Simulation summary

crystal & symmetry & theory & enthalpy of formation [eV atom⁻¹] \\
\hline
monoclinic Ga$_{2}$Au$_{2}$Se$_{3}$S & Cm, monoclinic & DFT-r2SCAN & -0.4 \\
orthorhombic SiTe$_{2}$ & Ibam, orthorhombic & DFT (LDA) & 0.0 \\